DFT results

When the aqueous [TaO(C3H2O4)(OH)3]²⁻ ion (distorted octahedral, singlet, ligand bound by 2 carboxyl O; ligand, in any protonation state: malonate) is calculated with ωB97M-V/SMD//B3LYP-D4 with no outer waters, the min. WBI, Ta–O(ligand carboxyl) is 0.30, the Ta–O(ligand carboxyl) Wiberg bond order (max.) is 0.44, the WBI(Ta–O_oxo) is 1.64, the smallest Ta–O(hydroxide) Wiberg bond index (WBI) is 0.68 and the maximum Ta–OH Wiberg bond index is 0.77.